Computed values

Within DFT-PBEsol, monoclinic Sr$_3$Ca$_2$ZnN$_3$Cl$_3$ (Cm, #8) is found to have an enthalpy of formation of -1.40 eV atom⁻¹.
tetragonal BeMgSn$_2$Sb$_4$ (I-42m, #121) was studied in PET-OMat-S+D3(BJ) (machine-learned potential), where its enthalpy of formation equals 0.01 eV atom⁻¹.
SrZn2In (F-43m) was studied in HISS, where its mean atomic volume equals 23.4 Å^3/atom.
tetragonal CoCu$_8$ (I4/mmm, #139) was studied in DFT-PBEsol, where its elastic stiffness c13 equals 152.4 GPa, its elastic stiffness c33 equals 211.1 GPa, its elastic stiffness c44 equals 101.1 GPa, its highest spin magnetic moment among all atomic sites equals 1.137 μB, its ν$_H$ equals 0.341 and its longitudinal sound velocity v$_l$ (polycrystalline) equals 5.215 km/s.
Within rVV10, monoclinic ordered As$_2$Te$_2$Se$_{0.5}$S$_{0.5}$ (P2/m, #10) is found to have a mean atomic volume of 27.4 Å^3/atom.
monoclinic ordered Mg$_{0.5}$Cd$_{0.5}$Te$_{0.75}$S$_{0.25}$ (Cm, #8) was studied in r²SCAN0, where its calculated bandgap equals 2.95 eV.
monoclinic Rb$_2$Zn$_2$OSe$_2$ (C2/m, #12) ([100] axis strained uniaxially by +2%) was studied in DFT-PBEsol, where its mean atomic volume equals 23.7 Å^3/atom.
alpha-V$_2$O$_5$ (Pmmn, #59) ((100) plane strained biaxially by +1.5%) was studied in DFT-PBEsol, where its static relative permittivity equals 16.6. Measurements on unstrained V2O5 (Pmmn) find a static permittivity of 13.84.
hexagonal K$_3$BO$_3$ (P6$_3$/m, #176) (cell parameters taken from Tl$_3$BO$_3$) was studied in HISS, where its calculated minimum vertical band gap equals 3.039 eV.
Al4CO4 (Cmc21) (+1.5% uniaxial strain along [001]) was studied in DFT-HSE06, where its d$_{max}$ from C to its first coordination shell equals 1.960 Å and its mean lateral strain ε$_{lat}$ equals -0.431 %.
Ca2CdWO6 (R3) was studied in PET-OMat-S (machine-learned potential), where its elastic stiffness c44 equals 36.24 GPa, its ν$_H$ equals 0.331, its longitudinal sound velocity v$_l$ (polycrystalline) equals 5.299 km/s, its transverse elastic wave velocity in the polycrystal equals 2.661 km/s and its elastic Debye temperature θ$_D$ equals 370.9 K.
Within PBEsol+D3(BJ), rhombohedral ordered Mg$_{0.5}$Zn$_{0.5}$S (R3m, #160) is found to have a mean atomic volume of 20.7 Å^3/atom.
Within DFT-PBEsol, rhombohedral Ge$_3$Pb$_5$ (R3m, #160) (remark: without LO-TO splitting) is found to have a highest-frequency Γ mode without LO–TO splitting of 194 cm-1.
orthorhombic PtSi ([001] axis strained uniaxially by +2%) was studied in vdW-DF-C09, where its mean density of states in a window of roughly ±0.2 eV centred on E$_F$ equals 0.257 states/eV per atom, its ΔE vs. the undeformed cell equals 3.631 meV atom⁻¹ and its axial stress under uniaxial loading (tensile positive) equals 3.641 GPa.
trigonal TiTa$_2$SiC$_4$ (P3m1, #156) was studied in DFT-PBEsol, where its bulk elastic modulus equals 202 GPa.
Within rev-vdW-DF2, Te2Se (R3m) (at 0.5 GPa) (remark: without LO-TO splitting) is found to have a highest-frequency Γ mode without LO–TO splitting of 195 cm-1.
Within DFT-HSE06, hexagonal W$_4$NiGaC$_2$ (P-6m2, #187) is found to have a mean atomic volume of 12.8 Å^3/atom.
Within DFT-r2SCAN, RbNa2BiBr6 (R3) is found to have a mean atomic volume of 34.8 Å^3/atom.
Within DFT-PBEsol, orthorhombic SrCaAuZn (Amm2, #38) is found to have an enthalpy of formation of -0.48 eV atom⁻¹.
hexagonal RbBaSb (P6$_3$/mmc, #194) was studied in LAK, where its mean atomic volume equals 42.0 Å^3/atom.
Within r²SCAN+rVV10, tetragonal NiCu$_3$ (P4/mmm, #123) is found to have a product of resistivity and electron mean free path in the ab plane of 6.518 10⁻¹⁶ Ω m², a ρ$_{0λ}$ along c of 8.319 10⁻¹⁶ Ω m² and an energy difference ΔE with respect to the I4/mmm phase of 0.11 meV atom⁻¹.
LuScNb2O8 (I-4m2) was studied in DFT-HSE06, where its D$_{calc}$ equals 5.468 g/cc, its mean nearest-neighbour (NN) spacing equals 1.887 Å, its unit-cell edge length a equals 7.018 Å, its cell length c equals 6.582 Å and its mean Nb-site bond distance (CN = 4) equals 1.830 Å.
tetragonal ScTaAg (P4/nmm, #129) was studied in DFT-PBEsol, where its product of resistivity and electron mean free path in the ab plane equals 12.81 10⁻¹⁶ Ω m², its ρ$_{0λ}$ along c equals 23.02 10⁻¹⁶ Ω m², its ν$_H$ equals 0.308, its longitudinal sound velocity v$_l$ (polycrystalline) equals 4.218 km/s, its transverse elastic wave velocity in the polycrystal equals 2.222 km/s and its elastic Debye temperature θ$_D$ equals 278.9 K.
Within MACE-MPA-0 (machine-learned potential), orthorhombic ordered Ba$_{0.5}$Sr$_{0.5}$Ni$_2$ (Immm, #71) (remark: without LO-TO splitting) is found to have a highest-frequency Γ mode without LO–TO splitting of 199 cm-1.
monoclinic Ba$_2$TcH$_7$ (Cm, #8) was studied in DFT-r2SCAN (remark: without LO-TO splitting), where its highest-frequency Γ mode without LO–TO splitting equals 1939 cm-1.
monoclinic ordered InP$_{0.6}$As$_{0.2}$Sb$_{0.2}$ (Cm, #8) was studied in revTPSS (remark: doubtful: it includes the strain energy of another functional's geometry), where its enthalpy of formation equals -0.12 eV atom⁻¹.
tetragonal SrMo$_2$Si$_2$C (P4/mmm, #123) (+2.4% shear, axes [100] and [001]) was studied in PET-OMAD-S (machine-learned potential) (remark: without LO-TO splitting), where its highest-frequency Γ mode without LO–TO splitting equals 590 cm-1.
Within DFT-PBEsol, tetragonal YIn$_3$ (I4/mmm, #139) is found to have a product of resistivity and electron mean free path in the ab plane of 12.19 10⁻¹⁶ Ω m² and a ρ$_{0λ}$ along c of 10.02 10⁻¹⁶ Ω m².
Ti5Ir (Cmmm) was studied in MS-PBEl (remark: doubtful: it includes the strain energy of another functional's geometry), where its enthalpy of formation equals -0.35 eV atom⁻¹.
trigonal YAgS$_2$ (P3m1, #156) was studied in HISS, where its calculated bandgap equals 3.60 eV.
Within DFT-HSE06, orthorhombic Nb$_4$Mo$_3$Pt (Pmmm, #47) (remark: without LO-TO splitting) is found to have a highest-frequency Γ mode without LO–TO splitting of 264 cm-1.
tetragonal BeZnSe$_2$ (I-42d, #122) was studied in AM05 (remark: doubtful: it includes the strain energy of another functional's geometry), where its enthalpy of formation equals -0.71 eV atom⁻¹.